Computed values

monoclinic C<sub>6</sub>H<sub>14</sub>N<sub>4</sub> (No. 15) by r2SCAN+rVV10 => dE_g/dP 14.8 meV/GPa, calculated dE_g/d ln V -0.15 eV, bulk modulus B 10.2 GPa